First-principles data

Within B2GP-PLYP-D3(BJ)//ωB97X-D3(BJ), the gas-phase dissociation AlCl2(OSiMe3) → AlCl2 + OSiMe3 (remark: not checked against measurements) is found to have a bond cleavage energy at 0 K of 5.78 eV.

Within r2SCAN-D4//ωB97X-D3(BJ), the gas-phase dissociation AsH(vinyl) → As(vinyl) + H (remark: not checked against measurements) is found to have a bond cleavage energy at 0 K of 2.90 eV.

the gas-phase dissociation ZnMePh → ZnMe + Ph was studied in r2SCAN-D4//ωB97X-D3(BJ) (remark: not checked against measurements), where its bond cleavage energy at 0 K equals 3.30 eV.

Within ωB97M-V//ωB97X-D3(BJ), cleavage of the BH(OH2)–H bond in gas-phase BH2(OH2) (remark: not checked against measurements; a structure keeps a stray imaginary mode; the neutral has a lower form) is found to have a bond cleavage energy at 0 K of 3.69 eV.